Q: What does PBEsol on r2SCAN+rVV10 geometries give for a free-standing (101) film of 4 cation layers cut from anatase (I41/amd) TiO2 (2×1 cell, with 5 H2O taken up on each face per 39 Å² cell) (remark: not checked against measurements; these methods wrongly put other TiO2 phases below rutile)?
A: The energy relative to the bulk rutile (P42/mnm) phase and free H2O at 0 K is -389.2 meV per cation and the energy of the crystal that it was cut from relative to the bulk rutile (P42/mnm) phase is -63.4 meV per cation.